DFT results

monoclinic Y$_{3}$Ag$_{2}$Al$_{7}$ [C2/m], tin-for-aluminum substitution (Sn$_{Al}$) (6-fold site), 1 in 21 by MS1 -> mean density of states in a window of roughly ±0.4 eV centred on E$_{F}$ 0.319 states/eV per atom
monoclinic ordered Ga$_{0.7}$Al$_{0.3}$ [C2/m] by r²SCAN -> V/N 17.0 A^3/atom
tetragonal RhCu(001) surface [I4$_{1}$/amd], 11.1 Å film by LDA -> mean density of states in a window of roughly ±0.2 eV centred on E$_{F}$ 1.586 states/eV per atom
ZrTiSe4 [P2/m], Li substituting for Ti, 1 in 4 by optB88-vdW -> mean density of states in a window of roughly ±0.4 eV centred on E$_{F}$ 0.434 states/eV per atom
Au12Ge [Im-3], (001) surface, 7.7 Å film by HISS -> computed bandgap 0.00 eV
NiN2S2 [C2/m] by r2SCAN+D3(BJ) -> computed largest eigenvalue gap in the neighborhood of the Fermi level 0.617 eV, computed highest occupied to lowest unoccupied eigenvalue gap 0.617 eV
V5Ge [Cmmm], (100) surface, 6.2 Å film by GGA-PBEsol -> mean density of states in a window of roughly ±0.2 eV centred on E$_{F}$ 1.243 states/eV per atom
MgCu2SiSe4 [Pmn21] by MS-B86bl -> computed largest eigenvalue gap in the neighborhood of the Fermi level 1.270 eV, computed highest occupied to lowest unoccupied eigenvalue gap 1.270 eV
W2SeTe3 [Cm], sheet, 2 layers by rVV10 -> energy of cleavage 0.48 J/m^2
trigonal CsK$_{2}$Br$_{3}$ [P$\bar{3}$m1], sulfur-for-bromine substitution (S$_{Br}$) (next to 6 K), 1 in 12 by HISS -> computed highest occupied to lowest unoccupied eigenvalue gap 2.795 eV, total spin moment per cell 1 μ_B, maximum local spin moment 0.874 μ_B
tetragonal Ag$_{2}$ZnGeTe$_{4}$ [I$\bar{4}$2m], neutral zinc antisite on the germanium site (Zn$_{Ge}$), 32-atom cell by HSE03 -> mean density of states in a window of roughly ±0.4 eV centred on E$_{F}$ 0.261 states/eV per atom
tetragonal TaPd [P4/nmm] by HSE03 -> mean density of states in a window of roughly ±0.4 eV centred on E$_{F}$ 0.453 states/eV per atom
TaMoS2Te2 [P3m1] by LDA -> mean density of states in a window of roughly ±0.4 eV centred on E$_{F}$ 0.573 states/eV per atom, maximum local spin moment 0.001 μ_B
monoclinic CrPS$_{3}$Te [C2/m], two-dimensional crystal, 1 layer by LDA -> maximum local spin moment 2.610 μ_B
rhombohedral NaSr$_{2}$InBr$_{6}$ [R3], neutral strontium vacancy defect (Vac$_{Sr}$) (site 2 of 2), 30-atom cell by r²SCAN -> avg. 1NN radial relaxation around the defect (+ outward, − inward) 0.065 Å, maximum change in position of a host atom 2.302 Å
tetragonal Hf$_{2}$FeCu [P4/mmm] by LDA -> mean density of states in a window of roughly ±0.2 eV centred on E$_{F}$ 0.874 states/eV per atom, mean Fermi speed 2.972 10⁵ m/s, maximum local spin moment 0.136 μ_B